Computed values

Compound	Space group	Case	Theory	Result
Si2CN4	Aea2	Re on C's site	HSE	nearest-neighbor Re-N distance (charge state -3) 1.74 Å; off-centre displacement of the Re atom at charge -3 1.15 Å
monoclinic YAl3N4	Cm, No. 8	Re replacing Al, an ordered alloy, on the 2a site with 4 N neighbours at a mean 1.96 Å	r²SCAN	nearest-neighbor Re-N distance (charge state +4) 1.81 Å; off-centre displacement of the Re atom at charge +4 0.08 Å; nearest-neighbor Re-N distance (charge state +3) 1.83 Å; off-centre displacement of the Re atom at charge +3 0.08 Å; nearest-neighbor Re-N distance (charge state +2) 1.85 Å; off-centre displacement of the Re atom at charge +2 0.10 Å